r²SCAN, from the Fermi surface gives ScIrSn [Pnma, no. 62] a mean plasma frequency of 0.95 eV. r²SCAN, from the Fermi surface gives Ti<sub>3</sub>P [I-4, no. 82] a mean plasma frequency of 1.44 eV. r²SCAN, from the Fermi surface predicts that TiTaSe<sub>4</sub> [P2/m, no. 10] has a mean plasma frequency of 3.54 eV. PBEsol, from the Fermi surface predicts that Sc<sub>3</sub>Ru<sub>2</sub>Ge<sub>3</sub> [Cmcm, no. 63] has a mean plasma frequency of 2.12 eV. r²SCAN, from the Fermi surface predicts that Ca<sub>2</sub>Pt<sub>2</sub>Cd [Immm, no. 71] has a mean plasma frequency of 4.97 eV. r²SCAN, from the Fermi surface predicts that ThIrGe [Pnma, no. 62] has a mean plasma frequency of 3.15 eV. r²SCAN+rVV10, from the Fermi surface predicts that KLa<sub>2</sub>GeCl<sub>2</sub> [P-3m1, no. 164] has a mean plasma frequency of 2.76 eV. r²SCAN, from the Fermi surface predicts that Ti<sub>6</sub>Ru<sub>5</sub>Cu<sub>4</sub> [I4/mmm, no. 139] has a mean plasma frequency of 3.38 eV. r²SCAN+rVV10, from the Fermi surface gives PbLaYO<sub>2</sub> [C2/m, no. 12] a mean plasma frequency of 3.50 eV. r²SCAN, from the Fermi surface predicts that NiBi6Br [Cm] has a mean plasma frequency of 2.14 eV. r²SCAN, from the Fermi surface predicts that NbRh<sub>2</sub>B<sub>2</sub> [P4/mbm, no. 127] has a mean plasma frequency of 4.17 eV. r²SCAN+rVV10, from the Fermi surface gives ordered K<sub>0.5</sub>Na<sub>0.5</sub>Bi [P4/mmm, no. 123] a mean plasma frequency of 6.67 eV. r²SCAN, from the Fermi surface predicts that ZrNi<sub>2</sub>Si<sub>2</sub> [I4/mmm, no. 139] has a mean plasma frequency of 5.37 eV. r²SCAN, from the Fermi surface gives ZrFeCo [Imma] a mean plasma frequency of 3.49 eV. r²SCAN+rVV10, from the Fermi surface predicts that Pt<sub>3</sub>SbTe<sub>2</sub> [P-3m1, no. 164] has a mean plasma frequency of 5.44 eV. r²SCAN+rVV10, from the Fermi surface predicts that CsAu3Cd4 [P4/mmm] has a mean plasma frequency of 4.58 eV. r²SCAN+rVV10, from the Fermi surface gives YHg<sub>2</sub> [P6/mmm, no. 191] a mean plasma frequency of 5.33 eV. r²SCAN, from the Fermi surface gives LuZn<sub>3</sub> [Pnma, no. 62] a mean plasma frequency of 4.13 eV. r²SCAN, from the Fermi surface predicts that Sc<sub>5</sub>Zr<sub>3</sub>In<sub>4</sub>N<sub>4</sub> [P3m1, no. 156] has a mean plasma frequency of 3.71 eV. PBEsol, from the Fermi surface gives Lu<sub>4</sub>ReTe<sub>2</sub> [I4/mcm, no. 140] a mean plasma frequency of 2.31 eV. r²SCAN+rVV10, from the Fermi surface gives YIrC [P4/mmm, no. 123] a mean plasma frequency of 6.49 eV. r²SCAN, from the Fermi surface gives BaAg<sub>2</sub>CuTe<sub>3</sub> [C2/m, no. 12] a mean plasma frequency of 3.33 eV. r²SCAN, from the Fermi surface gives SrPtP [P6<sub>3</sub>/mmc, no. 194] a mean plasma frequency of 5.07 eV. r²SCAN, from the Fermi surface predicts that Ta<sub>3</sub>Mo<sub>2</sub>Se<sub>2</sub> [I4/mmm, no. 139] has a mean plasma frequency of 3.75 eV.